Simulation summary

According to rev-vdW-DF2, substitutional In at a lattice site 2.3 Å below the stepped Mo(321) surface has an In height above the topmost atoms of the clean surface of -2.32 Å, an In off-centering distance of 0.03 Å, a d_min(In–Mo) of 2.78 Å, a Bader net atomic charge Q(In) of 0.05 e and a max. host atom displacement of 0.32 Å.
At the rev-vdW-DF2 level, a single indium atom substituted into the niobium lattice 4.6 Å beneath the (110) face shows an In height above the topmost atoms of the clean surface of -4.53 Å, an In off-centering distance of 0.04 Å, a d_min(In–Nb) of 2.93 Å, a Bader net atomic charge Q(In) of -0.61 e and a max. host atom displacement of 0.13 Å.